At the optB88-vdW//PBE0-D3(BJ) level, the gas-phase reaction Si(CH3)3(OC(CH3)(CHC(CH3)(O))) → Si(CH3)3(OH) + CH3C(O)CHCCH2 (remark: the same calculation in ωB97M-V missed its lab check on main-group barriers) shows an enthalpy of activation at 298 K for a single step of 283.2 kJ mol⁻¹. At the ωB97M-V/C-PCM//B3LYP-D4 level, Si-O bond breaking by acid hydrolysis (H3O⁺, aqueous) in the Si(OSiH3)3-OH cluster model of SiO2 (3 further explicit waters, etchant at 1 mol/L, associative path) (remark: this method missed its lab check; the change with temperature is unreliable; probably too high, as the hydronium must stay beside the bond) shows a log10 of the pseudo-first-order Eyring rate constant per bond in s⁻¹ at 80 °C and 1 mol/L etchant of 0.1 and a log10 of the pseudo-first-order Eyring rate constant per bond in s⁻¹ at 160 °C and 1 mol/L etchant of 0.7. According to RPBE, Si vacancy in IrSi (space group Pnma) (remark: the same calculation in r2SCAN missed its lab check on diffusion in compounds; the perfect crystal would probably distort at 0 K; the crystal distorts easily, so it may depend on the cell) has a migration energy along the b axis of 1.08 eV. At the rev-vdW-DF2 level, an adlayer of MoCp on Si-terminated Mo3Si(110) (2.03 nm² cell) shows a work function of the adsorbate-covered surface at 0.5 per nm² of 4.35 eV, an adsorbate Bader charge, averaged over the adlayer, at 0.5 adsorbates/nm² of 0.32 e, a work function of the adsorbate-covered surface at 1.0 per nm² of 4.11 eV, an adsorbate Bader charge, averaged over the adlayer, at 1.0 adsorbates/nm² of 0.28 e, a work function of the adsorbate-covered surface at 1.5 per nm² of 3.94 eV and an adsorbate Bader charge, averaged over the adlayer, at 1.5 adsorbates/nm² of 0.26 e. According to HSE06 on r2SCAN geometries, an O atom (neighbours In at 2.08 Å (which has 5 O), In at 2.12 Å (5 O), In at 2.24 Å (6 O), In at 2.27 Å (6 O); 3.43 Å from the defect) at an O vacancy (charge +2; the missing O was bonded to 4 In; nearest metals In at 2.3 Å, In at 2.5 Å, In at 2.6 Å, In at 2.7 Å and Zn at 3.2 Å) in amorphous In-Zn oxide (In:Zn = 5:1) (remark: such values missed their lab check; a learned potential made the glass) has a ¹⁷O C_Q of 3.87 MHz and a quadrupole asymmetry parameter η of 0.83. According to r2SCAN+rVV10//rev-vdW-DF2, the dissociation of adsorbed CH3C(CH2)CH2 into adsorbed trimethylenemethane and H on Ru(10-11) (tmm: trimethylenemethane) (remark: not checked against measurements) has a ΔrE for separately adsorbed species of -0.44 eV. At the RPBE//r2SCAN+rVV10 level, the reaction Cd* + 2 F* + 2 Hhfac(g) → Cd vacancy + Cd(hfac)2(g) + 2 HF(g) at a top Cd atom (originally bonded to 7 F) on CdF2(111) surface (1.50 nm² cell) (remark: r2SCAN+rVV10 missed its lab check on which materials etch) shows an overall reaction energy per removed atom of 1.79 eV. At the r²SCAN level, N on O's site in amorphous InGaZnO4 (charge -1, as a nitride ion, with N bonded to Ga at 1.88 Å, Zn at 1.96 Å, Zn at 1.98 Å, Zn at 2.06 Å) (remark: a learned potential made the glass) shows a highest harmonic LVM wavenumber of the defect in a rigid host of 667 cm⁻¹ and a Bader partial charge on that nitrogen of -1.51 e. At the HISS level, an O vacancy in the near-interface region of a SiO2/Si3N4 heterostructure (2.7 Å into the amorphous SiO2 from interface 1, at a site bonded to 2 Si) (remark: one site in one model; the same calculation in HSE06 missed its lab check) shows an effective Hubbard correlation energy U of the defect at charge +1 of 0.56 eV, an effective Hubbard correlation energy U of the defect at charge 0 of 2.56 eV and an effective Hubbard correlation energy U of the defect at charge -1 of 0.73 eV. According to ωB97M-V//ωB97X-D3(BJ), gas-phase SiH(SH) fragmenting into Si(SH) and atomic hydrogen (remark: not checked against measurements) has a dissociation energy at 0 K of 3.23 eV. According to a collision-limit estimate on r2SCAN-D4//PBE0-D3(BJ), the gas-phase reaction SMe2 → SMe + Me (remark: not checked against measurements) has an upper-bound log10 k(p→∞) at 200 °C, with k in s⁻¹ of -12.8, an upper-bound log10 k(p→∞) at 300 °C, with k in s⁻¹ of -7.4 and an upper-bound log10 k(p→∞) at 400 °C, with k in s⁻¹ of -3.6. According to r²SCAN, cubic W (tungsten) (space group Im-3m) (under a constant hydrostatic tension of 2 GPa, in tension along [111], other stresses relaxed, stress and strain counted from the hydrostatic state) has a H(ε = 1%) − H(ε = 0) in tension of 1.9 meV atom⁻¹, a H(ε = 2.5%) − H(ε = 0) in tension of 11.4 meV atom⁻¹, a H(ε = 5%) − H(ε = 0) in tension of 41.2 meV atom⁻¹, a H(ε = 7.5%) − H(ε = 0) in tension of 85.9 meV atom⁻¹, a H(ε = 10%) − H(ε = 0) in tension of 141.4 meV atom⁻¹ and a H(ε = 12.5%) − H(ε = 0) in tension of 205.0 meV atom⁻¹.